First-principles data

Q: What does B3LYP-D4/C-PCM with no outer waters give for [Sb(C10H13N2O8)] in aqueous solution (roughly square pyramidal, singlet, ligand bound by 2 amine N and 3 carboxyl O, protonated at carboxyl O; ligand, in any protonation state: ethylenediaminetetraacetate)?
A: The shortest Sb–O bond distance to the ligand's carboxyl O is 2.192 Å, the largest distance from Sb to a coordinated carboxyl O atom is 2.242 Å, the d_min(Sb–Namine) is 2.370 Å and the longest ligand Sb–N(amino) bond distance is 2.462 Å.